F-43m SiGe host with beryllium incorporated at 1.56% of the germanium lattice positions (3.7×10²⁰ cm⁻³), chemically ordered alloy, periodic neutral impurities, r2SCAN lattice of the undoped host, spin-orbit coupling neglected
functional: TASK on r2SCAN geometries
remark: not checked against measurements
penetration of the Fermi level into the valence band of the impurity-free host with as many holes in a uniform negative background: 0.329 eV

cubic C (carbon) [Fd-3m], substitutional Na impurity (Na_C), net charge 0, spin state S = 3/2, defect symmetry ~Td
functional: DD-PBE0 on HSE06 geometries
total spin population on the C atoms: 2.84 electrons
total spin population on the Na atoms: 0.16 electrons

WSi2 [I4/mmm], dissolved Be, rich limits set by the pure elements or spontaneous vacancies, ignoring other compounds
functional: optB86b-vdW on r2SCAN geometries
remark: not checked against measurements; may not be converged with the cell's size; this route is in doubt
equilibrium interstitial diffusion activation energy Q in the W-rich limit, measured from its lowest-energy site: 5.31 eV
equilibrium interstitial diffusion activation energy Q in the Si-rich limit, measured from its lowest-energy site: 4.85 eV

beta-Ga2O3 [C2/m], Na on Ga's site, on the Ga site with 6 O neighbours at a mean 2.00 Å, net spin 1 μB at charge +1 and 0 μB at charge 0
functional: r²SCAN
remark: the spin is unsure; such values missed their lab check
effective vibrational quantum ħΩ at charge +1 along the generalized coordinate Q between charge states +1 and 0: 28 meV
relaxation energy in charge state 0, from the equilibrium geometry of charge state +1: 0.64 eV
Huang–Rhys factor S for relaxation in charge state 0 from the geometry of charge state +1: 13
effective vibrational quantum ħΩ at charge 0 along the generalized coordinate Q between charge states +1 and 0: 35 meV
FWHM at 0 K of the luminescence from electron capture by a centre of charge +1: 0.46 eV

one Ar atom interacting with a free-standing 1H-MoSe2 monolayer containing one V_Se on its top face, translocation transition state
functional: r2SCAN+rVV10
remark: bonds of the sheet break open; new bonds form within the sheet
height above the sheet's mid-plane: -1.18 angstrom
in-plane offset d∥ relative to the defect center: 1.35 angstrom
Bader charge q on the Ar atom: -0.07 e
distance d(Ar–Mo) from the guest Ar to the sheet's closest Mo: 2.47 angstrom
average in-plane displacement of the opening's nearest atoms away from the guest: 1.56 angstrom
maximum displacement d_max of any atom in the sheet: 1.59 angstrom

short-circuited W(110)/HfO2(001)/W(110) capacitor with a polar Pca2_1 film, 8 cation planes thick, bcc W strained to fit the film, abrupt single-domain model, polarization counted from cubic fluorite, with 1/2 O added and 1/2 H added for each outermost cation at its top interface, polarized toward the top interface, at the interface that the polarization points toward
functional: r2SCAN+rVV10
remark: not checked against measurements
surface density of contacts between the film's Hf and the electrode's W: 29.3 per nm²
min. contact length (film Hf to electrode W): 2.90 angstrom
average Hf–W contact length (Hf in the film, W in the electrode): 3.39 angstrom

amorphous SiO2 with 4.1 OH per nm², reaction O-Si(NCO)3* + H2O → O-Si(NCO)2(OH)* + HNCO (co-reactant's ligand exchange; following O-H* + Si(NCO)4 → O-Si(NCO)3* + HNCO; the grafted Si is bonded to one O of the surface), 1.45 nm² cell
functional: transition-state theory on HSE06-D3(BJ)//r2SCAN+rVV10
remark: r2SCAN+rVV10 missed its lab check on barriers; a higher saddle may lie on the way; one patch of a glass that a learned potential made
log10 of the first-order rate constant in s⁻¹ for barrier crossing from the adsorbed state at 300 °C: 4.0
log10 of the first-order rate constant in s⁻¹ for barrier crossing from the adsorbed state at 400 °C: 4.9

the reaction SiI2CH3* → SiICH3* + I* on Si-terminated Mo5Si3(110)
functional: RPBE//rev-vdW-DF2
intrinsic activation energy of the surface step, from the adsorbed reactant: 0.24 eV